HISS gives interstitial-type O defect near the boundary of non-crystalline HfO2 on non-crystalline InGaZn4O7 (amorphous HfO2 layer, 0.1 Å away from interface 2, bonded to 1 oxygen when the charge is +2, and to 2 hafnium and 1 indium when it is -2) (remark: one site in one model; shallow levels aren't counted; the defect moves or rebonds away from this site) a stable charge state at the a-InGaZn4O7 VBM of 2 e and a most stable charge state when E_F lies at the CBM of a-InGaZn4O7 of -2 e.